Computed values

- HfSSe [P3m1, #156], under biaxial strain of -0.5% in the (0001) plane: PET-OMAD-S+D3(BJ) (machine-learned potential) energy relative to the unstrained cell 0.485 meV/atom, mean in-plane stress, positive in tension -0.734 GPa